DFT results

a-Zn$_{0.42}$Ge$_{0.29}$W$_{0.2}$Ga$_{0.09}$O$_{1.74}$
functional: r2SCAN+rVV10
remark: a learned potential made the glass
harmonic heat capacity at 500 K: 0.502 J/g·K
harmonic heat capacity at 600 K: 0.521 J/g·K

amorphous La50Nb24Zr21Hf5 oxide
functional: r2SCAN+rVV10
remark: a learned potential made the glass
harmonic heat capacity at 100 K: 0.173 J/g·K
harmonic heat capacity at 150 K: 0.252 J/g·K
harmonic heat capacity at 200 K: 0.309 J/g·K
harmonic heat capacity at 250 K: 0.350 J/g·K
harmonic heat capacity at room temperature: 0.379 J/g·K
harmonic heat capacity at 400 K: 0.415 J/g·K

amorphous silicon aluminum oxynitride (Al/(Si+Al) = 0.25, N/(N+O) = 0.47)
functional: r2SCAN+rVV10
remark: a learned potential made the glass
harmonic heat capacity at 100 K: 0.204 J/g·K
harmonic heat capacity at 150 K: 0.362 J/g·K
harmonic heat capacity at 200 K: 0.502 J/g·K
harmonic heat capacity at 250 K: 0.622 J/g·K
harmonic heat capacity at room temperature: 0.723 J/g·K
harmonic heat capacity at 400 K: 0.873 J/g·K

amorphous silicon oxynitride (N/(N+O) = 0.5)
functional: r2SCAN+rVV10
remark: a learned potential made the glass
harmonic heat capacity at 100 K: 0.198 J/g·K
harmonic heat capacity at 150 K: 0.350 J/g·K
harmonic heat capacity at 200 K: 0.486 J/g·K
harmonic heat capacity at 250 K: 0.605 J/g·K
harmonic heat capacity at room temperature: 0.706 J/g·K
harmonic heat capacity at 400 K: 0.859 J/g·K

a-Si$_{0.36}$As$_{0.24}$Te$_{0.4}$
functional: r2SCAN+rVV10
remark: a learned potential made the glass
harmonic heat capacity at 100 K: 0.189 J/g·K
harmonic heat capacity at 150 K: 0.233 J/g·K
harmonic heat capacity at 200 K: 0.260 J/g·K
harmonic heat capacity at 250 K: 0.276 J/g·K
harmonic heat capacity at room temperature: 0.287 J/g·K
harmonic heat capacity at 400 K: 0.298 J/g·K

amorphous Si57Mg43 oxide
functional: r2SCAN+rVV10
remark: a learned potential made the glass
harmonic heat capacity at 100 K: 0.276 J/g·K
harmonic heat capacity at 150 K: 0.449 J/g·K
harmonic heat capacity at 200 K: 0.591 J/g·K
harmonic heat capacity at 250 K: 0.705 J/g·K
harmonic heat capacity at room temperature: 0.796 J/g·K
harmonic heat capacity at 400 K: 0.929 J/g·K

a-In$_{0.66}$Al$_{0.16}$Ga$_{0.11}$Sn$_{0.07}$O$_{1.53}$
functional: r2SCAN+rVV10
remark: a learned potential made the glass
harmonic heat capacity at 100 K: 0.174 J/g·K
harmonic heat capacity at 150 K: 0.255 J/g·K
harmonic heat capacity at 200 K: 0.318 J/g·K
harmonic heat capacity at 250 K: 0.365 J/g·K
harmonic heat capacity at room temperature: 0.400 J/g·K
harmonic heat capacity at 400 K: 0.444 J/g·K

a-B$_{0.52}$Si$_{0.22}$Al$_{0.16}$Zn$_{0.1}$O$_{1.56}$
functional: r2SCAN+rVV10
remark: a learned potential made the glass
harmonic heat capacity at 500 K: 1.01 J/g·K
harmonic heat capacity at 600 K: 1.09 J/g·K

a-Ti$_{0.75}$La$_{0.25}$O$_{1.88}$
functional: r2SCAN+rVV10
remark: a learned potential made the glass
harmonic heat capacity at 500 K: 0.633 J/g·K
harmonic heat capacity at 600 K: 0.655 J/g·K

Co$_{0.54}$Fe$_{0.2}$B$_{0.26}$ amorphous alloy
functional: r2SCAN
remark: a learned potential made the glass
harmonic heat capacity at 500 K: 0.508 J/g·K
harmonic heat capacity at 600 K: 0.518 J/g·K

a-Si$_{0.8}$Sr$_{0.12}$Ca$_{0.08}$O$_{1.8}$
functional: r2SCAN+rVV10
remark: a learned potential made the glass
harmonic heat capacity at 100 K: 0.261 J/g·K
harmonic heat capacity at 150 K: 0.396 J/g·K
harmonic heat capacity at 200 K: 0.506 J/g·K
harmonic heat capacity at 250 K: 0.596 J/g·K
harmonic heat capacity at room temperature: 0.672 J/g·K
harmonic heat capacity at 400 K: 0.785 J/g·K

amorphous Ge37Te30S19Se14
functional: r2SCAN+rVV10
remark: a learned potential made the glass
harmonic heat capacity at 500 K: 0.296 J/g·K
harmonic heat capacity at 600 K: 0.298 J/g·K